[PBE] nickel monoboride (Cmcm), Ag substitutional on Ni, 1-in-12 replacement: density of states within about 0.4 eV of the Fermi energy = 0.337 states/eV per atom
[r²SCAN] Hf3ZrN4 (Pmmm): density of states within about 0.4 eV of the Fermi energy = 0.286 states/eV per atom